crystal	space group	case	method	remark	result
gaseous CO	-	name: carbon monoxide	ωB97M-V//ωB97X-D3(BJ)	-	C 2s component of the MO emptied upon vertical ionization 56 %; C 2p component of the MO emptied upon vertical ionization 32 %; O 2p component of the MO emptied upon vertical ionization 8 %; portion of the vertically ionised orbital falling outside the shells occupied in the free atoms 4 %; r_rms (ionized orbital, vertical ionization) 1.0 Å
diamond cubic Si	-	Zn interstitial (Zn_{i}), energetically preferred configuration in each charge state	DFT-HSE06	-	relaxation volume ΔV_rel of the +1 charge state, Fermi energy at the valence band edge 11.0 Å3; ΔV_rel (q = +1, EF = EC) 8.1 Å3; dΔE_f/dε for (001) in-plane biaxial strain (positive in tension), q = +1, εF = 0 at the VBM -84 meV/%; formation energy change per unit tensile strain under [110] uniaxial stress, q = +1, EF at the valence band maximum -39 meV/%
aqueous cleavage of the Si-H bond of SiH-H on an edge of a ten-atom cage cut from silicon and capped with H, as on a (100) face (a cluster model of silicon) by F⁻	-	microsolvated by 3 extra waters, 1 mol/L etchant, associative route	ωB97M-V/SMD//B3LYP-D4	this method missed its lab check	gas-phase electronic energy component of the Gibbs free energy of activation at 25 °C -19.0 kJ mol⁻¹; continuum solvation contribution to ΔG‡ at 25 °C 75.3 kJ mol⁻¹; ΔZPE term of the free-energy barrier ΔG‡ at 25 °C 2.5 kJ mol⁻¹; thermal enthalpy component of the free energy barrier at 25 °C -1.9 kJ mol⁻¹; −TΔS contribution to ΔG‡ at 25 °C 61.4 kJ mol⁻¹
transition state 1 of the Ge(OH)2F-OGe(OH)3 + HF2⁻ reaction in water (Ge–O scission, cluster model of GeO2)	-	3 further explicit waters, etchant at 1 mol/L, associative path; at this point: Ge-F forms and H transfer	ωB97M-V/SMD//B3LYP-D4	-	WBI of the Ge–O bond to the leaving group 0.75; intrinsic atomic orbital (IAO) charge on the Ge center 1.80 e; IAO-derived partial atomic charge on the O being displaced -0.93 e; Wiberg index of the developing Ge···F bond 0.14
Y2MgCu2	P4/mbm, No. 127	DFT-r2SCAN optimised crystal structure	r2SCAN+SOC	-	ρ₀λ product along a (constant mean free path approximation) 12.4 ×10⁻¹⁶ Ω m²; ρ₀λ product along c (constant mean free path approximation) 11.1 ×10⁻¹⁶ Ω m²; ρλ (constant λ, from direction-averaged σ) 11.9 ×10⁻¹⁶ Ω m²
β-Si3N4	P63/m, No. 176	H-B pair (H_{i}–B_{Si}), charge 0, C1 symmetry, local vibrational mode: the 3rd highest of 4, mainly a stretch of N-B	DFT-r2SCAN	may lie within the host's longitudinal optical band	isotopic shift Δν in the harmonic approximation (¹⁰B relative to ¹¹B at the B atom of the defect) 23.6 cm^-1; harmonic ¹⁴N → ¹⁵N isotope shift for an N atom 1.47 Å from the defect B atom -8.3 cm^-1
monoclinic ZrO2	P21/c	Ni on Zr's site, in its lowest form at each charge	DFT-HSE06	the supercell may bias an open shell's anisotropy; not checked against measurements	(-1/-2) charge transition level above the VBM at -1.5% hydrostatic volume change 1.492 eV; (-1/-2) charge transition level above the VBM at +1.5% hydrostatic volume change 1.367 eV; CTL (-1/-2) referenced to the valence band edge, -2% in-plane biaxial strain on (001) 1.726 eV; CTL (-1/-2) referenced to the valence band edge, +2% in-plane biaxial strain on (001) 1.255 eV; ε(-1/-2) − E_VBM under [100] uniaxial stress at -1% strain 1.479 eV; ε(-1/-2) − E_VBM under [100] uniaxial stress at +1% strain 1.366 eV
InGaZnO4	P2/m, No. 10	Li-F pair (LiZn–FO), Ga and Zn ordered in rows, charge +2, spin 1, on the O site with 3 In and 1 Zn at a mean 2.12 Å, about C1 symmetry, nucleus: Zn with 4 O at 1.93 to 1.99 Å, 2.55 Å from the atom with the most spin	DD-PBE0 on HSE06 geometries	the isotropic part lacks core polarization	a_iso(⁶⁷Zn) -8.94 MHz; ⁶⁷Zn dipolar hyperfine coupling T (A∥ = a_iso + 2T) 0.95 MHz
methylated amorphous SiO2 (a model of SiOCH), with 2.8 Si-CH3 and 1.4 OH per nm², carrying the product of O-H* + Mo(NtBu)2(NMe2)2 → O-Mo(NtBu)2(NMe2)* + HNMe2	-	reaction Mo(NtBu)2(NMe2)* + H2 → MoH(NtBu)(NHtBu)(NMe2)*, 1.45 nm² cell	r2SCAN+rVV10	one patch of a glass that a learned potential made; the reference surface relaxed to a lower form; the slab may have a lower form	final-state (FS) bond length of the new H–N bond 1.02 Å; final-state (FS) bond length of the new Mo–H bond 1.70 Å
amorphous In2O3	-	In atom (bonded to 6 O; to 5 O without the defect; 3.83 Å from the defect) at an O vacancy (charge 0; the missing O was bonded to 3 In; nearest metals In at 1.5 Å, In at 2.0 Å, In at 2.3 Å, In at 3.4 Å and In at 3.6 Å)	DFT-r2SCAN	not checked against measurements; a learned potential made the glass; it may ionize in a larger cell; with the core hole its sign may differ	In 1s binding energy shift in the initial-state approximation, relative to the In mean in the pristine film -0.10 eV; initial-state indium 1s core-electron binding energy minus that of the same atom without the defect -0.13 eV
WC	P-6m2, No. 187	Cu diffusing by the vacancy mechanism, substitutional on the W site, paired with a W vacancy, chemical potentials limited by the elemental phases or spontaneous vacancy formation, competing compounds neglected	PBEsol on r2SCAN geometries	the same calculation in r2SCAN missed its lab check; diffusion in real samples may be far faster	Ea for diffusion, equilibrium cv, W-rich 9.54 eV; Ea for diffusion, equilibrium cv, C-rich 9.05 eV
adsorbed CO2 on the Al-terminated γ-TiAl(110) surface	-	-	optB88-vdW//rev-vdW-DF2	the same calculation in rev-vdW-DF2 missed its lab check on binding energies	ΔG of adsorption at 200 °C and a pressure of 10 Pa, harmonic adsorbate model -0.11 eV; ΔG of adsorption at 300 °C and a pressure of 10 Pa, harmonic adsorbate model 0.14 eV; ΔG of adsorption at 400 °C and a pressure of 10 Pa, harmonic adsorbate model 0.39 eV
Ru	Fm-3m, No. 225	under uniaxial tension along [100], all other stress components relaxed	DFT-r2SCAN	past the first instability in r2SCAN	strain perpendicular to both the pulling direction and [010] at 7.5% axial extension -2.1 %; strain perpendicular to both the pulling direction and [010] at 10% axial extension -2.6 %; strain perpendicular to both the pulling direction and [010] at 12.5% axial extension -3.1 %; strain perpendicular to both the pulling direction and [010] at 15% axial extension -3.5 %; strain perpendicular to both the pulling direction and [010] at 17.5% axial extension -4.0 %; strain perpendicular to both the pulling direction and [010] at 20% axial extension -4.4 %
OH-terminated amorphous HfO2 (6.7 OH nm⁻²)	-	surface Hf atom (bonded to 6 O, and to S of the adsorbate; 3.3 Å below the adsorbate-free surface's top heavy atom) beside intact adsorbed H2S, adsorption density 0.84 nm⁻²	r2SCAN on r2SCAN+rVV10 geometries	one small patch, and a learned potential made the glass	ground-state partial charge on Hf from Bader analysis 2.60 e; Bader atomic charge q(Hf) in the core-hole final state, hole charge counted 2.73 e
zinc-blende GaAs	F-43m	vacancy of Ga, net spin 3 μB at charge 0 and 2 μB at charge -1	HISS	the spin is unsure; from an extrapolated curve; such barriers missed their lab check, and real ones can be far lower	classical electron-capture energy barrier from the crossing of the configuration-coordinate curves, initial charge 0 0.81 eV; classical hole capture barrier at charge -1 from the configuration coordinate diagram 0.04 eV
Pca2_1 Hf0.5Zr0.5O2:(Al,Ti) with 12.5% Al and 6.25% Ti on the cation sublattice and 3.12% charge-compensating V_O on the O sublattice	-	zero external stress, one Hf13Zr13Al4Ti2O62 SQS supercell, one domain, index 1 for the long axis and 3 for the polar axis, pointing along P relative to fluorite	DFT (LDA)	not checked against measurements; a more distorted form of the stress-free polar phase is lower	stiffness matrix element C11 277 GPa; stiffness matrix element C22 277 GPa; stiffness matrix element C33 322 GPa; stiffness matrix element C23 92 GPa; stiffness matrix element C13 67 GPa; stiffness matrix element C12 95 GPa